Computed values

## a free-standing (101) film of 4 cation layers cut from anatase (I41/amd) TiO2, 2×1 cell, with 1 × (3 O replaced by 2 N) on each face per 39 Å² cell
r2SCAN+rVV10 results
remark: not checked against measurements
layer-averaged cation Bader charge (cation layer 1 from the surface, mean of top and bottom): 2.18 e
layer-averaged cation Bader charge (cation layer 2 from the surface, mean of top and bottom): 2.34 e

## isolated slab with 6 metal-atom layers built from bulk non-polar Pbcn Hf0.5Zr0.5O2 in the (100) orientation, indexed on a 4.9 × 5.7 × 5.2 Å cell, Hf and Zr in alternate planes, with 1 HF taken up on each face per 30 Å² cell
r2SCAN+rVV10 results
remark: not checked against measurements
layer-averaged cation Bader charge (cation layer 1 from the surface, mean of top and bottom): 2.65 e
layer-averaged cation Bader charge (cation layer 2 from the surface, mean of top and bottom): 2.67 e
layer-averaged cation Bader charge (cation layer 3 from the surface, mean of top and bottom): 2.68 e